Q: What does B3LYP-D4/C-PCM with no outer waters give for [In(C₂H₃N₃)₂(H₂O)₄]³⁺(aq) (octahedral, singlet, ligand bound by 2 ring N, protonated at ring N ×2; ligand, in any protonation state: 1,2,4-triazole)?
A: The largest harmonic wavenumber is 3796 1/cm.